Calculated properties

Formula  Space group  System  Theory  Remark  Result
clean InP (001) 2×4 mixed-dimer structure  -  reaction SbH3(g) → SbH2* + H* (dissociative adsorption; SbH2 goes to the In atom and H to the P atom) at the two atoms of one dimer (bare In and bare P), cell area 2.77 nm²  r²SCAN+rVV10  charges from the smooth valence density  q_Bader of the atoms that came from the gas, at the transition state -0.30 e; Σq_Bader over the gas-derived atoms, products adsorbed -0.61 e
reaction MoI4(g) + 10/3 SiH3CH3(g) → MoSi2(s) + 4/3 SiI3CH3(g) + 4 H2(g) + 2 CH4(g)  -  -  optB88-vdW//rev-vdW-DF2  this method missed its lab check, putting depositions too far uphill  E_elec(products) − E_elec(reactants) -3.59 eV; reaction free energy at 200 °C with each gas at 1 bar -4.76 eV; reaction free energy at 300 °C with each gas at 1 bar -4.99 eV; reaction free energy at 400 °C with each gas at 1 bar -5.24 eV
amorphous InGaZnO4 cooled from the melt at 3 K/ps  -  O atom (bonded to 2 Ga and 1 Zn; 3.43 Å from the defect) at an O vacancy (charge +2; the missing O was bonded to 1 Ga and 2 Zn; nearest metals Zn at 2.2 Å, Ga at 2.7 Å, Zn at 2.8 Å, Zn at 3.0 Å and Ga at 3.5 Å)  HSE06 on r²SCAN geometries  such values missed their lab check; a learned potential made the glass; includes a lasting rearrangement of the glass  ¹⁷O quadrupolar coupling constant C_Q 5.93 MHz
Ga substituting for Si near the SiO2/GaN interfaces on both polar faces  -  depth 5.9 Å in a-SiO2 from interface 1 with the Ga face (0001) of GaN, site with 4 O neighbours  HISS  one site in one model; shallow levels aren't counted  charge state with minimum formation energy at the GaN VBM 0.00 e; lowest-energy charge state with the Fermi level at the GaN CBM -1 e
second transition state in the aqueous cleavage of the Hf-N bond of Hf(OH)3-NHHf(OH)3 (a cluster model of the oxidised surface of a nitride of Hf) by H2O2 (keeping its O-O bond)  -  3 further explicit waters, etchant at 1 mol/L, a path on which the metal first binds the new group; at this point: H transfer  ωB97M-V/SMD//B3LYP-D4  -  Wiberg bond index (WBI) for the Hf-N bond to the departing group 0.45; IAO partial charge of the central Hf 1.70 e; IAO-derived partial atomic charge on the N being displaced -1.00 e
HfO2 in the tetragonal P42/nmc phase with 3.12% anion-site C substitution and compensating vacancies on 3.12% of the O sites  -  relaxed lattice, Hf32C2O60 simulation cell  r²SCAN+rVV10  the tetragonal cell is distorted, and is tetragonal only on average  mass density ρ 10.505 g cm⁻³; effective polar phonon frequency 222 1/cm
amorphous In-Ga oxide (In:Ga = 3:1)  -  O atom (bonded to 3 In; 2.83 Å from the defect) at interstitial H (charge -1; as a hydroxyl; nearest metals Ga at 2.3 Å, In at 2.7 Å, In at 2.8 Å, In at 2.9 Å and In at 3.1 Å)  LAK on r²SCAN geometries  such values missed their lab check; a learned potential made the glass; metals trap two of the electrons, and in HSE06 such forms are almost never as stable as charge +1; includes a lasting rearrangement of the glass  ¹⁷O quadrupolar coupling constant C_Q 5.11 MHz
amorphous Ga-Zn oxide (Ga:Zn = 2:1)  -  O atom (bonded to 2 Ga and 1 Zn; 3.35 Å from the defect) at an O vacancy holding one H (charge -1; as H on metal; the missing O was bonded to 3 Ga; nearest metals Ga at 1.6 Å, Ga at 1.7 Å, Ga at 2.2 Å, Zn at 3.3 Å and Ga at 3.5 Å)  LAK on r²SCAN geometries  such values missed their lab check; a learned potential made the glass; metals trap two of the electrons  ¹⁷O quadrupolar coupling constant C_Q 5.13 MHz
gas-phase silylation Pt(MeCp)(CH3)3 + SiHCl3 → Pt(SiCl3)(MeCp)(CH3)2 + CH4  -  -  r²SCAN-D4//ωB97X-D3(BJ)  not checked against measurements; part of the path wasn't followed, so the barrier may be higher  enthalpy barrier at 298 K with respect to the free reactants on the singlet potential energy surface 97.4 kJ/mol
ferroelectric LiTaO3  R3c, rhombohedral  substitutional Mn on the Ta site, Δμi = 0 for all elements, relative to the elemental phases  HSE06 hybrid DFT  a hybrid suits this metal reservoir poorly; not checked against measurements  E_form (EF at midgap) 5.55 eV; q minimizing the formation energy E_f(q) at EF = Eg/2 above the VBM -1 e; defect formation energy at the valence band maximum (q = +2) 4.92 eV; defect formation energy at the valence band maximum (q = +1) 5.96 eV; defect formation energy at the valence band maximum (q = 0) 7.07 eV; defect formation energy at the valence band maximum (q = -1) 8.27 eV
isolated slab with 6 metal-atom layers built from bulk P21/c Hf0.5Zr0.5O2 in the (111) orientation  -  Hf/Zr alternating plane by plane, clean surfaces, 1 substitutional Sr at Hf sites with 1 O vacancy in a 49 Å² lateral cell, dopants in the surface cation layer  LDA on r²SCAN+rVV10 geometries  the same calculation in r2SCAN+rVV10 missed its lab check  E_seg, energy with the dopant at the segregated site minus that with it at the film center -2.064 eV per Sr
the aqueous cleavage of the Hf-O bond of HfF3-OHf(OH)3 (a cluster model of HfO2) by acid hydrolysis with H3O⁺  -  3 further explicit waters, etchant at 1 mol/L, hydrolysis  ωB97M-V/SMD//B3LYP-D4  this method missed its lab check; includes the metal's uptake of water; the metal may hold too few waters; forms with a further bridge, which can be much lower, were left out  ΔE_elec of the reactant complex vs. separated reactants -231.9 kJ/mol; ΔE‡ for Hf–O cleavage relative to separated reactants -157.6 kJ/mol; ΔE_elec of the product complex vs. separated reactants -181.5 kJ/mol